Computed values

Ca₄Mn₃TiO₁₀ (P1, No. 1); r²SCAN+U; total magnetic moment per atom: 0.4 μB/atom
La₃PdCu₂In₃ (P6̄2m, No. 189); r2SCAN meta-GGA; ⟨ε_2^inter⟩ (800–2500 nm): 32
SrGa₂AlGe (Imm2, No. 44); r2SCAN meta-GGA; mean Bader atomic volume of strontium: 19.6 Å3; mean Bader atomic volume of gallium: 22.5 Å3; mean Bader atomic volume of aluminum: 13.9 Å3; mean Bader atomic volume of germanium: 28.7 Å3
BiCd₂O₂(PO₄) (Cmc2₁, No. 36); r2SCAN meta-GGA; average volume per atom: 14 Å³/atom
Hf₂Ni₂Pd (P4/mbm, No. 127); r2SCAN meta-GGA; C11: 243 GPa; C12: 147 GPa; C13: 136 GPa; C33: 233 GPa; C44: 72.7 GPa; C66: 77.2 GPa
RbTl₂MnCl₅ (I4/mcm, No. 140); r²SCAN+U+rVV10; E_hull: 19 meV atom⁻¹; D_calc: 4.74 g/cm^3; DFT+SOC formation energy: -1.530 eV atom⁻¹
Gd₆NiTe₂ (P6̄2m, No. 189); r²SCAN+rVV10; V_zz(Ni): 6.60 ×10²¹ V/m²; electric field gradient asymmetry η at the nickel nucleus: 0.00; Ni NQCC (absolute value): 25.8 MHz; max. NQR freq. (Ni): 12.9 MHz; V_zz(Te): -8.45 ×10²¹ V/m²; electric field gradient asymmetry η at the tellurium nucleus: 0.00
FrScS₂ (R3̄m, No. 166); r²SCAN+rVV10; shortest Sc–S distance: 2.63 angstrom; shortest Fr–S distance: 3.48 angstrom